Ti₂TaSn (No. 131); r²SCAN+SOC; atomic volume 18.1 Å³ per atom
VW₂Se₆ (No. 162); LDA; atomic volume 19.2 Å³ per atom
Fe₃Ni₂ (No. 139); PBEsol; atomic volume 10.9 Å³ per atom
ordered Ge₂ZnO₂Br₁.₅Cl₀.₅ (No. 1), at a pressure of 8 GPa; rev-vdW-DF2; atomic volume 15.9 Å³ per atom
Ag₃Zn₆Ga₂BO₁₂ (No. 23), under biaxial strain of +0.75% in the (010) plane; r2SCAN; atomic volume 11.9 Å³ per atom
GeSc2S2Te2 (Imm2); r2SCAN; atomic volume 25.2 Å³ per atom
Ta₄V₃CrFe₄ (No. 10); HSE06; atomic volume 13.4 Å³ per atom
CuAu-ordered GaP₀.₅As₀.₅ (No. 115), under biaxial strain of +1% in the (001) plane; WC; atomic volume 22.0 Å³ per atom
CsO₂Cl (No. 63), under biaxial strain of +1.5% in the (100) plane; r2SCAN; atomic volume 23.3 Å³ per atom
Mo₃Se₂Te₄ (No. 156); r²SCAN+D3(BJ); atomic volume 24.4 Å³ per atom
V₅In (No. 65); HISS+SOC; atomic volume 14.2 Å³ per atom
TiAg₆Al₅ (No. 65), under biaxial strain of +0.5% in the (001) plane; SevenNet-0 (machine-learned potential); atomic volume 17.0 Å³ per atom